First-principles data

amorphous InGaO_x (In/Ga = 1/5), O atom (bonded to 3 Ga; 2.95 Å from the defect) at an O vacancy (charge 0; the missing O was bonded to 3 Ga; nearest metals Ga at 1.4 Å, Ga at 1.8 Å, Ga at 2.2 Å, Ga at 3.4 Å and Ga at 3.4 Å) by LAK on r2SCAN geometries (remark: such values missed their lab check; a learned potential made the glass) => ¹⁷O quadrupolar coupling constant C_Q 4.35 MHz
amorphous GaZnO_x (Ga/Zn = 1/1), O atom (bonded to 1 Ga and 2 Zn; 2.94 Å from the defect) at an O vacancy holding one H (charge -1; as H on metal; the missing O was bonded to 1 Ga and 2 Zn; nearest metals Ga at 1.7 Å, Zn at 2.0 Å, Zn at 2.3 Å, Zn at 2.8 Å and Ga at 3.6 Å) by LAK on r2SCAN geometries (remark: such values missed their lab check; a learned potential made the glass; it may ionize in a larger cell; metals trap two of the electrons) => ¹⁷O quadrupolar coupling constant C_Q 4.75 MHz
a-In–Ga–Zn–O with cation ratio In:Ga:Zn = 2:3:1, O atom (bonded to 3 In and 1 Zn; 2.81 Å from the defect) at an O vacancy (charge +2; the missing O was bonded to 2 In, 1 Ga and 1 Zn; nearest metals In at 2.1 Å, Ga at 2.2 Å, In at 2.3 Å, Zn at 2.6 Å and In at 3.2 Å) by DFT-r2SCAN (remark: such values missed their lab check; a learned potential made the glass) => ¹⁷O quadrupolar coupling constant C_Q 3.87 MHz, electric field gradient asymmetry parameter 0.70
amorphous InZnO_x (In/Zn = 2/1), O atom (bonded to 4 In; 3.32 Å from the defect) at an O vacancy (charge 0; the missing O was bonded to 3 In; nearest metals In at 1.6 Å, In at 2.0 Å, In at 2.1 Å, Zn at 3.6 Å and Zn at 3.6 Å) by HSE06 on r2SCAN geometries (remark: such values missed their lab check; a learned potential made the glass) => ¹⁷O quadrupolar coupling constant C_Q 2.29 MHz
amorphous Ga-Zn oxide (Ga:Zn = 5:1), O atom (bonded to 1 Ga and 2 Zn; to 2 Ga and 1 Zn without the defect; 3.75 Å from the defect) at an O vacancy (charge +2; the missing O was bonded to 2 Ga and 1 Zn; nearest metals Ga at 2.1 Å, Ga at 2.5 Å, Zn at 2.6 Å, Ga at 2.9 Å and Ga at 3.3 Å) by DFT-r2SCAN (remark: such values missed their lab check; a learned potential made the glass; includes a lasting rearrangement of the glass; the sign means little, as η is near 1) => ¹⁷O quadrupolar coupling constant C_Q 4.49 MHz, electric field gradient asymmetry parameter 0.94
amorphous InGaO_x (In/Ga = 3/1), O atom (bonded to 4 In; 2.74 Å from the defect) at an O vacancy holding two H (charge 0; as two H on metals; the missing O was bonded to 3 In and 1 Ga; nearest metals In at 2.1 Å, Ga at 2.2 Å, In at 2.3 Å, In at 2.4 Å and In at 3.3 Å) by HSE06 on r2SCAN geometries (remark: such values missed their lab check; a learned potential made the glass) => ¹⁷O quadrupolar coupling constant C_Q 2.17 MHz
a-In–Ga–Zn–O with cation ratio In:Ga:Zn = 1:4:1, O atom (bonded to 2 In and 2 Ga at 1.97 to 2.17 Å), quenched structure 4, no defects by r2SCAN with semicore states (remark: such values missed their lab check; a learned potential made the glass; the sign means little, as η is near 1) => ¹⁷O quadrupolar coupling constant C_Q -1.61 MHz
a-In–Ga–Zn–O with cation ratio In:Ga:Zn = 3:2:1, O atom (bonded to 1 In and 2 Ga; 2.43 Å from the defect) at an O vacancy with one H 2.3 Å away (charge -1; as H on metal; the missing O was bonded to 2 In and 2 Ga; the metals nearest to the vacant site are In at 1.8 Å, Ga at 2.2 Å, In at 2.4 Å, Ga at 2.4 Å and In at 2.8 Å) by LAK on r2SCAN geometries (remark: such values missed their lab check; a learned potential made the glass; metals trap two of the electrons, and in HSE06 such forms are almost never as stable as charge +1) => ¹⁷O quadrupolar coupling constant C_Q 4.16 MHz
amorphous InZnO_x (In/Zn = 1/5), O atom (bonded to 1 In and 2 Zn; 1.49 Å from the defect) at an O vacancy holding two H (charge +2; as one H on metal and a hydroxyl; the missing O was bonded to 2 In and 2 Zn; nearest metals Zn at 1.9 Å, Zn at 1.9 Å, In at 2.6 Å, In at 2.9 Å and Zn at 3.3 Å) by LAK on r2SCAN geometries (remark: such values missed their lab check; a learned potential made the glass) => ¹⁷O quadrupolar coupling constant C_Q 1.70 MHz
a-In–Ga–Zn–O with cation ratio In:Ga:Zn = 3:1:1, O atom (bonded to 1 In and 3 Ga; 2.57 Å from the defect) at an O vacancy holding two H (charge +2; as one H on metal and a hydroxyl; the missing O was bonded to 1 In and 2 Ga; nearest metals Ga at 1.9 Å, Ga at 2.2 Å, In at 2.8 Å, In at 3.4 Å and In at 3.5 Å) by LAK on r2SCAN geometries (remark: such values missed their lab check; a learned potential made the glass) => ¹⁷O quadrupolar coupling constant C_Q 2.10 MHz
low-density a-InGaZnO4 (ρ = 4.75 g/cm³), O atom (bonded to 1 In, 1 Ga and 1 Zn; 3.67 Å from the defect) at interstitial H (charge +1; as a hydroxyl; nearest metals Ga at 2.4 Å, Zn at 2.6 Å, In at 2.7 Å, Ga at 3.2 Å and Zn at 3.3 Å) by DFT-r2SCAN (remark: such values missed their lab check; a learned potential made the glass; includes a lasting rearrangement of the glass) => ¹⁷O quadrupolar coupling constant C_Q 4.37 MHz, electric field gradient asymmetry parameter 0.56
amorphous InZnO_x (In/Zn = 5/1), O atom (bonded to 2 In and 2 Zn; 3.09 Å from the defect) at an O vacancy holding two H (charge +2; as one H on metal and a hydroxyl; the missing O was bonded to 2 In and 1 Zn; nearest metals Zn at 1.8 Å, In at 2.2 Å, In at 2.5 Å, In at 3.4 Å and In at 3.4 Å) by DFT-r2SCAN (remark: such values missed their lab check; a learned potential made the glass; the sign means little, as η is near 1) => ¹⁷O quadrupolar coupling constant C_Q 1.36 MHz, electric field gradient asymmetry parameter 0.93
a-In–Ga–Zn–O with cation ratio In:Ga:Zn = 5:1:6, O atom (bonded to 1 In and 3 Zn at 1.91 to 2.06 Å), quenched structure 5, no defects by r2SCAN with semicore states (remark: such values missed their lab check; a learned potential made the glass) => ¹⁷O quadrupolar coupling constant C_Q -2.13 MHz
amorphous InZnO_x (In/Zn = 1/2), O atom (bonded to 2 In and 2 Zn; 3.61 Å from the defect) at interstitial H (charge -1; as a hydroxyl; nearest metals Zn at 2.2 Å, In at 2.5 Å, Zn at 2.5 Å, Zn at 2.6 Å and Zn at 2.7 Å) by DFT-r2SCAN (remark: such values missed their lab check; a learned potential made the glass; it may ionize in a larger cell; metals trap two of the electrons, and in HSE06 such forms are almost never as stable as charge +1; includes a lasting rearrangement of the glass; the sign means little, as η is near 1) => ¹⁷O quadrupolar coupling constant C_Q -1.71 MHz, electric field gradient asymmetry parameter 0.95
amorphous GaZnO_x (Ga/Zn = 2/1), O atom (bonded to 3 Ga; 2.93 Å from the defect) at an O vacancy (charge +2; the missing O was bonded to 3 Ga; nearest metals Ga at 1.9 Å, Ga at 1.9 Å, Ga at 2.1 Å, Ga at 3.2 Å and Zn at 3.5 Å) by HSE06 on r2SCAN geometries (remark: such values missed their lab check; a learned potential made the glass; includes a lasting rearrangement of the glass) => ¹⁷O quadrupolar coupling constant C_Q 6.18 MHz
amorphous GaZnO_x (Ga/Zn = 1/5), O atom (bonded to 1 Ga and 2 Zn; 3.53 Å from the defect) at an O vacancy holding one H (charge -1; as H on metal; the missing O was bonded to 2 Ga and 1 Zn; nearest metals Ga at 1.4 Å, Ga at 1.6 Å, Zn at 1.7 Å, Zn at 3.2 Å and Zn at 3.3 Å) by LAK on r2SCAN geometries (remark: such values missed their lab check; a learned potential made the glass; it may ionize in a larger cell; metals trap two of the electrons, and in HSE06 such forms are almost never as stable as charge +1) => ¹⁷O quadrupolar coupling constant C_Q 4.91 MHz
amorphous In-Ga-Zn oxide (In:Ga:Zn = 1:3:6), O atom (bonded to 4 Zn; 2.51 Å from the defect) at interstitial H (charge +1; as a hydroxyl; nearest metals Ga at 2.2 Å, Zn at 2.3 Å, Zn at 2.3 Å, Zn at 2.7 Å and Zn at 2.8 Å) by LAK on r2SCAN geometries (remark: such values missed their lab check; a learned potential made the glass; includes a lasting rearrangement of the glass) => ¹⁷O quadrupolar coupling constant C_Q 1.42 MHz
a-In–Ga–Zn–O with cation ratio In:Ga:Zn = 2:1:1, O atom (bonded to 3 In; 3.33 Å from the defect) at two interstitial H from a split H2 (charge 0; as one H on metal and a hydroxyl; the metals nearest to either H are In at 1.7 Å, Zn at 2.5 Å, Ga at 2.6 Å, In at 2.6 Å and Ga at 3.0 Å) by HSE06 on r2SCAN geometries (remark: such values missed their lab check; a learned potential made the glass; the structure isn't a minimum in HSE06) => ¹⁷O quadrupolar coupling constant C_Q 5.47 MHz
a-In–Ga–Zn–O with cation ratio In:Ga:Zn = 2:1:3, O atom (bonded to 1 In and 3 Zn at 1.85 to 2.25 Å), quenched structure 5, no defects by LAK on r2SCAN geometries (remark: such values missed their lab check; a learned potential made the glass) => ¹⁷O quadrupolar coupling constant C_Q 3.33 MHz
amorphous InGaO_x (In/Ga = 1/2), O atom (bonded to 1 In and 2 Ga; 2.68 Å from the defect) at an O vacancy (charge 0; the missing O was bonded to 3 Ga; nearest metals Ga at 1.5 Å, Ga at 1.6 Å, Ga at 2.6 Å, In at 3.1 Å and Ga at 3.4 Å) by HSE06 on r2SCAN geometries (remark: such values missed their lab check; a learned potential made the glass) => ¹⁷O quadrupolar coupling constant C_Q 5.59 MHz
a-In–Ga–Zn–O with cation ratio In:Ga:Zn = 1:2:1, O atom (bonded to 3 Ga at 1.86 to 1.92 Å), quenched structure 8, no defects by LAK on r2SCAN geometries (remark: such values missed their lab check; a learned potential made the glass) => ¹⁷O quadrupolar coupling constant C_Q 4.07 MHz
amorphous InGaO_x (In/Ga = 1/1), O atom (bonded to 3 In and 1 Ga at 1.97 to 2.27 Å), quenched structure 7, no defects by r2SCAN with semicore states (remark: such values missed their lab check; a learned potential made the glass) => ¹⁷O quadrupolar coupling constant C_Q 1.18 MHz
amorphous GaZnO_x (Ga/Zn = 1/2), O atom (bonded to 3 Ga; 3.29 Å from the defect) at interstitial H (charge +1; as a hydroxyl; nearest metals Zn at 2.4 Å, Zn at 2.4 Å, Zn at 2.4 Å, Ga at 2.6 Å and Zn at 2.8 Å) by HSE06 on r2SCAN geometries (remark: such values missed their lab check; a learned potential made the glass; includes a lasting rearrangement of the glass) => ¹⁷O quadrupolar coupling constant C_Q 6.30 MHz
amorphous InZnO_x (In/Zn = 1/1), O atom (bonded to 1 In and 3 Zn; 3.63 Å from the defect) at interstitial H (charge -1; as a hydroxyl; nearest metals Zn at 2.5 Å, Zn at 2.6 Å, Zn at 2.7 Å, In at 2.9 Å and Zn at 3.2 Å) by DFT-r2SCAN (remark: such values missed their lab check; a learned potential made the glass; it may ionize in a larger cell; metals trap two of the electrons, and in HSE06 such forms are almost never as stable as charge +1) => ¹⁷O quadrupolar coupling constant C_Q 3.38 MHz, electric field gradient asymmetry parameter 0.68